Calculated properties

Calculations on AlVRe2 [F-43m, no. 216] (-1.5% axial strain in the [001] direction) with GGA-PBE (remark: doubtful: it includes the strain energy of another functional's geometry) yield a strain-induced change in total energy of 2.503 meV/atom.
With GGA-PBE, we obtain for LuSc2N3 [Immm, no. 71] (+0.8% axial strain in the [001] direction) a strain-induced change in total energy of 0.802 meV/atom and a uniaxial stress (tension positive) of 2.817 GPa.
With GGA-PBEsol, we obtain for ordered NiSi0.25Ge0.75 [Pm, no. 6] (+2% axial strain in the [010] direction) (remark: doubtful) a strain-induced change in total energy of 1.279 meV/atom.
Calculations on ordered Ge0.25Si0.75O2 [C2, no. 5] (ε_biax = +2% in the (100) plane) with DFT-LDA yield a strain-induced change in total energy of 1.045 meV/atom and a mean in-plane stress σ∥ (positive = tensile) of 0.759 GPa.